formula, space group, case, functional, remark, specific surface energy [J/m^2]
Ta₆Nb₅, "C2/m, monoclinic", "(001) surface, 18.5 Å thick layer", PBEsol, -, 2.88
ordered InP₀.₅Sb₀.₅, "C2, monoclinic", "(100) surface, 10.9 Å thick layer", r2SCAN, -, 0.55
NbPtGe, Pnma, "(001) surface, 15.0 Å film", PBEsol, -, 2.04
Sc₄CoSb, "C2/c, monoclinic", "(001) surface, 12.6 Å thick layer", r2SCAN, -, 1.38
Ta7Ni6, R-3m, "(10-11) surface, 4.2 Å film", HSE06, doubtful: it includes the strain energy of another functional's geometry, 2.88
Fe₅B₂, "Cmmm, orthorhombic", "(100) surface, 4.3 Å thick layer", AM05, doubtful: it includes the strain energy of another functional's geometry, 3.44
BaCa2Sn, Cmcm, "(001) surface, 18.0 Å film", PET-OMAD-S (machine-learned potential), -, 0.48
hexagonal YH₃O₃, -, "(0001) surface, 5.2 Å thick layer", PET-OMAD-S+D3(BJ) (machine-learned potential), -, 1.00
VTe4, P4/mcc, "(100) surface, 12.7 Å film", HISS+SOC, doubtful: it includes the strain energy of another functional's geometry, 0.11
V₉Mo₂, "C2/m, monoclinic", "(110) surface, 11.9 Å thick layer", PET-OMAD-S (machine-learned potential), -, 2.83
NiAl₁₂, "Im-3, cubic", "(001) surface, 7.5 Å thick layer", PBEsol, -, 1.07
Co₃Si, "Pmmn, orthorhombic", "(100) surface, 5.9 Å thick layer", HSEsol, doubtful: it includes the strain energy of another functional's geometry, 1.57
Ca3YZr2N6, C2/m, "(010) surface, 15.1 Å film", PBEsol, -, 2.01
Ir₈Al, "I4/mmm, tetragonal", "(001) surface, 3.8 Å thick layer", r2SCAN, -, 2.92
RhIn₂, "Fm-3m, cubic", "(111) surface, 10.9 Å thick layer", rMS-RPBEl, -, 0.81
Mg₂LaPd₂, "I4/mmm, tetragonal", "(100) surface, 4.1 Å thick layer", optB88-vdW, doubtful: it includes the strain energy of another functional's geometry, 1.07
dizirconium carbide (Zr₂C), "R-3m, rhombohedral", "(11-20) surface, 5.0 Å thick layer", r2SCAN, -, 2.51
YNiAl2, Cmmm, "(100) surface, 10.4 Å film", PBEsol, -, 1.66
AuAgSb, F-43m, "(110) surface, 18.2 Å film", HSEsol, doubtful: it includes the strain energy of another functional's geometry, 0.60
Ni₂CuAl₂, "R3m, rhombohedral", "(11-20) surface, 9.3 Å thick layer", EAM (force field), -, 1.46
magnesium zirconium trioxide (MgZrO₃), "R-3, rhombohedral", "(11-20) surface, 5.3 Å thick layer", HSE06, -, 1.07
Ni₂CuAl, "I4/mmm, tetragonal", "(100) surface, 7.4 Å thick layer", r2SCAN, -, 2.26
SrAu₂ZnSn, "I-4m2, tetragonal", "(100) surface, 4.4 Å thick layer", r2SCAN, -, 0.83
scandium sesquitelluride (Sc₂Te₃), "C2/m, monoclinic", "(010) surface, 6.1 Å thick layer", HSEsol, doubtful: it includes the strain energy of another functional's geometry, 0.45